Computed values

Calculations on gas-phase ligand exchange between SiH(CH$_{3}$)$_{2}$(N(CH$_{3}$)$_{2}$) and BH$_{3}$ to give SiH$_{2}$(CH$_{3}$)(N(CH$_{3}$)$_{2}$) and BH$_{2}$CH$_{3}$ with transition-state theory with Eckart tunneling on PW6B95-D3(BJ)//ωB97X-D3(BJ) (remark: not checked against measurements; the pair may be trapped as a complex) yield a log10 k at 100 °C (high-pressure limit, k in cm³ molecule⁻¹ s⁻¹) of -18.4, a log10 k at 200 °C (high-pressure limit, k in cm³ molecule⁻¹ s⁻¹) of -17.5, a log10 k at 300 °C (high-pressure limit, k in cm³ molecule⁻¹ s⁻¹) of -16.9 and a log10 k at 400 °C (high-pressure limit, k in cm³ molecule⁻¹ s⁻¹) of -16.5.
With r2SCAN+rVV10, we obtain for a single Ta adatom at a close-packed step of Al(100) (remark: this method missed its lab check on metal adatoms; probably depends on the cell's size; one such structure, met by chance) an adsorption energy from the free atom, once it has entered or rearranged the surface of -7.409 eV.
Calculations on a single Ta adatom at a B step (with a triangular microfacet) of Pt(111) with GGA-PBEsol (remark: the same calculation in r2SCAN+rVV10 missed its lab check on barriers; the adatom is metastable, as it's lower once it enters or rearranges the surface; a lower route may have been missed) yield an activation energy for hopping down over the step edge, starting at the upper edge of 1.098 eV.
Calculations on the Mn$_{\mathrm{Zr}}$ defect in monoclinic ZrO$_{2}$ (charge -2, spin 5/2, about C1 symmetry, nucleus: O with 2 Zr at 1.98 to 2.01 Å and 1 Mn at 2.24 Å, 2.24 Å from the atom with the most spin) with PBEsol on HSE06 geometries yield a ¹⁷O Fermi contact term of -7.05 MHz, an anisotropic ¹⁷O hyperfine coupling constant b (A∥ = a + 2b) of -1.40 MHz, a nuclear quadrupole coupling constant of ¹⁷O of 0.47 MHz and a Voronoi atomic spin population ρ of 0.053 electrons.
Calculations on the Se$_{\mathrm{Si}}$–Sn$_{\mathrm{Si}}$ center in diamond cubic Si (charge +1, spin 1/2, about C3v symmetry, nucleus: Se with 3 Si at 2.51 Å and 1 Sn at 2.71 Å, part of the defect, 2.51 Å from the atom with the most spin) with HSE06 (remark: probably depends on the cell's size) yield a Voronoi atomic spin population ρ of 0.030 electrons, a net s-electron spin within the atom's projector augmented-wave sphere of 0.048 electrons, a local p-channel spin population (PAW-sphere projection) of -0.025 electrons and a d-orbital spin population in the atom's PAW sphere of 0.001 electrons.
With G0W0@r2SCAN + r2SCAN+rVV10 relaxation energies, we obtain for B on Te's site in Mg3CdTe4 in P-43m (an ordered alloy) (remark: spin-orbit coupling matters here, and is left out; a charge may not be stable; an unsure finite-size correction; the host's gap may be too narrow; not converged with the cell's size; not checked against measurements) a (+4/+3) transition level above the valence band of -0.07 eV.
With ωB97M-V//r2SCAN+rVV10, we obtain for the etch step *GaCl + Cl2(g) → *GaCl-Cl + Cl (on 1 N), where Cl is shared with Ga (Cl2 splitting its Cl-Cl bond; once the site has reacted with 1 Cl2) on clean GaN(10$\bar{1}$0) surface (lateral cell area of 0.99 nm²) (remark: not checked against measurements; other bonds change too; the product is barely a minimum; the product isn't quite the equation's) a reaction energy from the separated reactants to the product of -2.40 eV.
With HSE06, we obtain for the N$_{\mathrm{i}}$ defect in cubic InP in No. 216 (neutral charge state with 1 unpaired electron) (remark: from a small supercell, whose images affect the defect strongly; rough, as an atom is too loosely held to be harmonic) a radial force constant of the shortest N–P pair of 31.9 eV/Å² and a N–In bond-stretching force constant (2 nearest In neighbours) of 7.8 eV/Å².
With r2SCAN+rVV10, we obtain for Al at the coincidence interface of Cu(111) with two sheets of 2H-MoS2 (1.04 nm² of interface per solute atom, surface cell ratio 19:12, relative rotation 6.6°, residual MoS$_{2}$ strain -0.2% / -0.2%) (remark: not checked against measurements; an idealized interface, with no sites tried inside the MoS2) a free-surface segregation energy of a solute from a substitutional site in bulk Cu to the Cu fracture surface (negative if bound) of -0.22 eV.
With r²SCAN, we obtain for an additional He atom in a-MoN (in one cell, at the most stable site, with nearby atoms N 2.13, N 2.22, N 2.23, Mo 2.28, N 2.28, Mo 2.68, Mo 2.73, Mo 2.85, Mo 2.88 Å away) (remark: a learned potential made the glass) a lowest of the three He vibrational frequencies with host atoms fixed of 292 cm-1, a second-highest of the three vibrational frequencies of He in the frozen host of 584 cm-1 and a highest of the three normal-mode frequencies of helium in a rigid host of 671 cm-1.
Calculations on the Y$_{\mathrm{Al}}$–V$_{\mathrm{Al}}$ center in w-AlN (charge -1, spin 1, about Cs symmetry, nucleus: N with 3 Al at 1.86 to 1.88 Å, with the most spin, mean of 2 alike) with r2SCAN on HSE06 geometries (remark: in a test radical the isotropic part was over 25% off the all-electron value) yield a ¹⁴N Fermi contact hyperfine constant of 25.1 MHz and an axial part b of the ¹⁴N hyperfine interaction (A∥ = a$_{iso}$ + 2b) of 16.9 MHz.
Calculations on the SiHCl$_{3}$* → SiHCl$_{2}$* + Cl* reaction on dmap-precovered (1.9 dmap/nm²) NiSi(111) with Ni/Si termination (1.54 nm² cell, dmap: 1-dimethylamino-2-propoxide) with harmonic transition-state theory on rev-vdW-DF2 (remark: this method missed its lab check on clean surfaces' barriers; the layer has a lower arrangement that the search missed; any barrier to entering the layer is left out; the saddle is mainly another motion than the bond's breaking) yield a log10 of the reactive sticking probability at 300 °C, assuming no blocking by the layer of -5.0.
With r2SCAN+rVV10, we obtain for Pca2₁ Hf$_{0.5}$Zr$_{0.5}$O$_{2}$ with 6.25% Mg on cation sites, compensated by vacancies on 3.12% of O sites (biaxially strained (+2%) (001) film, single Hf$_{15}$Zr$_{15}$Mg$_{2}$O$_{62}$ SQS, coherent polarization reversal through the tetragonal structure) (remark: the tetragonal structure is distorted) a volume per cation site (TS) of 34.46 Å3 and a computed E$_{g}$ (at the transition state) of 4.55 eV.
Calculations on P vacancy (V_P) near the heterojunction of pseudomorphic In$_{0.5}$Ga$_{0.5}$P with GaAs(001) (depth in In$_{0.5}$Ga$_{0.5}$P = 6.3 Å relative to interface 1, first-shell neighbours 2×Ga, 2×In) with HSE06 (remark: one site in one model) yield an integrated spin density in charge state +1 of 0.00 Bohr magnetons and a minimum In–In distance across the vacancy (q = +1) of 3.05 Å.
With rev-vdW-DF2, we obtain for a 4-atom manganese cluster supported on monolayer PtSe$_{2}$ in the 1T phase (most stable structure located, not reacted with the substrate) (remark: the same calculation in r2SCAN+rVV10 missed its lab check; rests on an intact structure that is metastable against reacting with the surface; its magnetic state differs between methods) a per-atom atomisation energy of the adsorbed cluster into gas-phase atoms, leaving the clean slab of 2.04 eV.
Calculations on the etch step (*O)3Si(OH) + HF(g) + H2O(g) → (*O)2SiF(OH) + *OH + H2O(g) (HF breaking the Si-O back bond, with H2O as the proton's relay) on a-SiO$_{2}$ surface, OH coverage 4.1 nm⁻² (initial Si site coordination: 4 O at 1.60/1.63/1.64/1.64 Å, A$_{cell}$ = 1.45 nm²) with transition-state theory on HSE06-D3(BJ)//r2SCAN+rVV10 (remark: r2SCAN+rVV10 missed its lab check on barriers; a higher saddle may lie on the way; one patch of a glass that a learned potential made; one site of one small amorphous model; the products lie above the transition state; the surface is metastable, as it has a lower form) yield a log10 k (k in s⁻¹) at 25 °C, starting from the adsorbed state of -7.8, a log10 k (k in s⁻¹) at 250 °C, starting from the adsorbed state of 1.0 and a log10 k (k in s⁻¹) at 600 °C, starting from the adsorbed state of 5.6.
With r2SCAN with semicore states, we obtain for an O atom (bonded to 3 In at 2.07 to 2.20 Å) in amorphous In-Ga oxide (In:Ga = 2:1) (defect-free, quenched sample 4) (remark: such values missed their lab check; a learned potential made the glass) a ¹⁷O quadrupole coupling constant (C_Q) of 2.63 MHz.
With transition-state theory with Eckart tunneling on PBE0-D3(BJ)//ωB97X-D3(BJ), we obtain for the gas-phase reaction WCl5 + SiH3OH → W(OSiH3)Cl4 + HCl (second reactant: a molecular model of a lone silanol, in its smallest model; surface modeled: silica) (remark: not checked against measurements; strong spin-orbit coupling is left out) a log10 k at 100 °C (high-pressure limit, k in cm³ molecule⁻¹ s⁻¹) of -14.0, a log10 k at 200 °C (high-pressure limit, k in cm³ molecule⁻¹ s⁻¹) of -14.1, a log10 k at 300 °C (high-pressure limit, k in cm³ molecule⁻¹ s⁻¹) of -14.1 and a log10 k at 400 °C (high-pressure limit, k in cm³ molecule⁻¹ s⁻¹) of -14.1.
With optB88-vdW//rev-vdW-DF2, we obtain for CH3 adsorbed on Al-terminated γ-TiAl(110) precovered with 17.5 Al per nm² (simulation cell of 1.37 nm² in the surface plane) (remark: the same calculation in rev-vdW-DF2 missed its lab check on clean surfaces) an energy of adsorption (negative = exothermic) of -2.17 eV and an adsorption energy difference from the bare surface (positive if weaker) of -0.29 eV.
With r2SCAN with a full core hole, we obtain for an O atom (neighbours Ga at 1.87 Å (which has 4 O), Ga at 1.90 Å (4 O), Ga at 1.92 Å (4 O)) in amorphous gallium zinc oxide with an atomic Ga:Zn ratio of 1:5 (quenched structure 7, no defects, broadening of 1 eV, energy axis shifted so the ZnO peak matches experiment) (remark: not checked against measurements; a learned potential made the glass) an O K-edge absorption intensity at the top of peak 1 of 3 (as a cross section) of 1.16 Mb, a σ$_{abs}$ at O K-edge peak 2 of 3 of 0.66 Mb and an oxygen K-edge X-ray absorption cross section at peak 3 of 3 of 0.43 Mb.
Calculations on BP (F-43m) with 6.25% of the B atoms replaced by Si (2.7×10²¹ cm⁻³) (periodic dopants in the neutral charge state, lattice vectors of the r2SCAN-relaxed undoped host, spin-orbit effects omitted) with TASK on r2SCAN geometries (remark: the same calculation in HSE06 missed its lab check; the Fermi level is uncertain) yield a Fermi energy E$_{F}$ above the valence-band maximum (VBM) of 1.851 eV.
With r2SCAN+rVV10, we obtain for an interfacial Ge dangling bond (Si₂Ge back-bonds) at SiO$_{2}$ on unstrained Si$_{0.5}$Ge$_{0.5}$(001) (0.5 Å into the Si0.5Ge0.5 from interface 2, total charge 0, reaction: Ge• + NH3 → Ge-NH2 + H) (remark: one path at one site in one model; the bonds that change differ from those named; the released atom ends up bonded, not free; not checked against measurements) an activation energy for the reverse reaction, E$_{a}$,r of 0.38 eV.
Calculations on the 12 non-hydroxyl O atoms (those within 4 Å of the defect) at interstitial H (charge -1; as a hydroxyl; nearest metals Ga at 2.4 Å, Ga at 2.6 Å, Ga at 2.7 Å, Ga at 2.7 Å and Ga at 2.8 Å) in amorphous indium gallium oxide with an atomic In:Ga ratio of 1:5 with r²SCAN (remark: not checked against measurements; a learned potential made the glass; metals trap two of the electrons, and in HSE06 such forms are almost never as stable as charge +1; without the cell's charged background, about 0.2 eV higher per unit of positive charge) yield a mean initial-state ΔE$_{B}$(O 1s) relative to the same atoms with no defect of -0.05 eV.
With r2SCAN+rVV10//rev-vdW-DF2, we obtain for the sublimation Tl4(OtBu)4(s) → Tl4(OtBu)4(g) (crystal of discrete molecules packed in P$\bar{4}$3n, 8 f.u. in the primitive cell) (remark: the same calculation in rev-vdW-DF2 missed its lab check on differences between like compounds) a sublimation energy excluding zero-point and thermal contributions of 121.3 kJ/mol and a ΔH$_{sub}$(298 K) estimated as ΔE$_{static}$ − 2RT of 116.3 kJ/mol.